Computed values

Task: estimate the DFT (r2SCAN) result for K2Na2TiTe4 in C222 (+2% biaxial strain in the (100) plane).
Answer: energy difference ΔE with respect to the unstrained lattice 1.430 meV/atom and mean in-plane stress (negative in compression) 0.277 GPa

Task: estimate the rVV10 result for Mo2SSeTe2 in R3m (+1.2% biaxial strain in the (0001) plane).
Answer: energy difference ΔE with respect to the unstrained lattice 3.419 meV/atom and mean in-plane stress (negative in compression) 1.966 GPa

Q: What does SevenNet-l3i5 (machine-learned potential) give for CuLiMgS4Sn in I-4 (+3% biaxial strain in the (001) plane)?
A: The energy difference ΔE with respect to the unstrained lattice is 6.438 meV/atom and the mean in-plane stress (negative in compression) is 1.540 GPa.

Q: What does rVV10 give for O3PdTe in P21/m (-0.5% biaxial strain in the (001) plane)?
A: The energy difference ΔE with respect to the unstrained lattice is 0.111 meV/atom and the mean in-plane stress (negative in compression) is -0.228 GPa.

Q: What does DFT (r2SCAN) give for Al3AsNP in Imm2 (+1% uniaxial strain along [010], other dimensions held)?
A: The energy difference ΔE with respect to the unstrained lattice is 1.049 meV/atom and the uniaxial stress (tension positive) is 2.004 GPa.

Q: What does PET-OMAD-S (machine-learned potential) give for silver phosphate in P-3m1 (-0.5% uniaxial strain along [11-20])?
A: The energy difference ΔE with respect to the unstrained lattice is 0.068 meV/atom and the uniaxial stress (tension positive) is -0.336 GPa.

Task: estimate the PET-OMAD-S (machine-learned potential) result for fluorite-type PtSn2 in Fm-3m (+2.4% biaxial strain in the (110) plane, other dimensions held).
Answer: energy difference ΔE with respect to the unstrained lattice 13.92 meV/atom and mean in-plane stress (negative in compression) 4.024 GPa

Task: estimate the DFT (r2SCAN) result for AsBSi2 in I-42d (+1.5% biaxial strain in the (001) plane, other dimensions held).
Answer: energy difference ΔE with respect to the unstrained lattice 6.133 meV/atom and mean in-plane stress (negative in compression) 3.902 GPa

Q: What does SOGGA11 give for As4In5P in I-4m2 (-1.2% biaxial strain in the (001) plane)?
A: The energy difference ΔE with respect to the unstrained lattice is 1.521 meV/atom and the mean in-plane stress (negative in compression) is -0.716 GPa.

Task: estimate the DFT-PBEsol result for cubic zinc sulfide (-3% biaxial strain in the (111) plane).
Answer: energy difference ΔE with respect to the unstrained lattice 18.73 meV/atom and mean in-plane stress (negative in compression) -5.143 GPa

Q: What does DFT (r2SCAN) give for AsB4P2Sb in P-4m2 (-4.5% uniaxial strain along [001])?
A: The energy difference ΔE with respect to the unstrained lattice is 23.32 meV/atom and the uniaxial stress (tension positive) is -11.79 GPa.

Q: What does rev-vdW-DF2 give for tin disulfide in R-3m (-1.6% biaxial strain in the (0001) plane)?
A: The energy difference ΔE with respect to the unstrained lattice is 5.211 meV/atom and the mean in-plane stress (negative in compression) is -2.304 GPa.

Q: What does PET-OMat-S (machine-learned potential) give for tungsten trioxide in P-421m (-2.25% biaxial strain in the (100) plane, other dimensions held) (remark: doubtful)?
A: The energy difference ΔE with respect to the unstrained lattice is 16.77 meV/atom and the mean in-plane stress (negative in compression) is -8.679 GPa.

Q: What does PET-OMAD-S (machine-learned potential) give for Mg3Zn2Te5 in I-4m2 (+0.75% uniaxial strain along [001])?
A: The energy difference ΔE with respect to the unstrained lattice is 0.148 meV/atom and the uniaxial stress (tension positive) is 0.209 GPa.

Q: What does MACE-MPA-0 (machine-learned potential) give for HgSe2Zn in Cm (-1% uniaxial strain along [001])?
A: The energy difference ΔE with respect to the unstrained lattice is 0.401 meV/atom and the uniaxial stress (tension positive) is -0.468 GPa.

Q: What does DFT (r2SCAN) give for Ag2CdGeS4 in I-4 (+2.25% biaxial strain in the (001) plane, other dimensions held)?
A: The energy difference ΔE with respect to the unstrained lattice is 8.776 meV/atom and the mean in-plane stress (negative in compression) is 2.570 GPa.